{"formula": "amorphous HfO2 with 6.7 OH per nm², carrying the product of O-H* + RuO4 → O-RuO3(OH)*", "case": "H2 adsorbed, 1.19 nm² cell", "xc": "r²SCAN+rVV10", "remark": "one patch of a glass that a learned potential made", "shortest distance from the molecule's H to the surface's Hf [Å]": 3.52, "net Bader charge of the adsorbed molecule [e]": -0.01}